[GGA-PBEsol] Ba4S2SeTe [Pmmm, No. 47], ε_[001] = +1.5%, uniaxial (remark: without LO-TO splitting): highest optical phonon frequency at Γ = 190 cm⁻¹
[LDA] CoMoP [P-62m, No. 189]: D(E) averaged from about 0.2 eV below to about 0.2 eV above EF = 0.702 states/eV per atom
[r²SCAN] TiPd2Zn3 [P4mm]: calculated energy gap = 0.00 eV
[HSE06] Be4ZrTi [Immm] (remark: without LO-TO splitting): highest optical phonon frequency at Γ = 626 cm⁻¹